With r2SCAN meta-GGA, we obtain for hexagonal TaPt3 (P63/mmc) a mean Bader atomic volume of tantalum of 11.8 Å^3 and a mean Bader atomic volume of platinum of 16.9 Å^3.

Calculations on trigonal La3Zn2Sn (P-3m1) with r2SCAN meta-GGA yield a n(La 5d) per atom summed over filled states of 2.5, a centroid of the occupied La 5d PDOS (E_F = 0) of -1.66 eV, a n(La 4f) per atom summed over filled states of 0.2, a centroid of the occupied La 4f PDOS (E_F = 0) of -1.07 eV, a n(Zn 3d) per atom summed over filled states of 9.9 and a centroid of the occupied Zn 3d PDOS (E_F = 0) of -7.19 eV.

With r2SCAN meta-GGA, we obtain for trigonal AlPaGeO6 (P-31c) an Al-site V_zz of 0.38 ×10²¹ V/m², an EFG asymmetry (Al) of 0.00, an Al quadrupolar coupling constant C_Q (absolute value) of 1.35 MHz, a position of the highest-frequency peak in the aluminum NQR spectrum of 0.406 MHz, a Pa-site V_zz of -36.7 ×10²¹ V/m² and an EFG asymmetry (Pa) of 0.00.

Calculations on triclinic Na2LaHgF8 (P-1) with r2SCAN meta-GGA yield an E_above_hull of 49 meV/atom, a cohesive energy (E_coh) of 4.03 eV atom⁻¹, a calculated density of 5.17 g/cm³ and a ΔE_f with SOC of -2.903 eV atom⁻¹.

Calculations on orthorhombic Mn3SiC (Cmcm) with r2SCAN meta-GGA yield a volume-normalized absorption cross section of a small nanosphere in water (400–700 nm) of 15 μm²/μm³ and a volume-normalized absorption cross section of a small nanosphere in water (700–1350 nm) of 5.0 μm²/μm³.

With r2SCAN+rVV10, we obtain for monoclinic Bi7Sb (Cm) a heat of formation of 0.00 eV atom⁻¹.

Calculations on orthorhombic Cs2KGaSb2 (Ibam) with r2SCAN+rVV10 yield a n(Cs 5p) per atom summed over filled states of 6.0, a centre of gravity of the occupied Cs 5p states with respect to the top of the valence band of -9.69 eV, a n(K 3p) per atom summed over filled states of 6.0, a centre of gravity of the occupied K 3p states with respect to the top of the valence band of -14.87 eV, a n(Ga 4s) per atom summed over filled states of 1.2 and a centre of gravity of the occupied Ga 4s states with respect to the top of the valence band of -5.96 eV.

With r2SCAN+rVV10, we obtain for monoclinic LiAgCl4 (C2/c) a heat of formation of -1.01 eV atom⁻¹.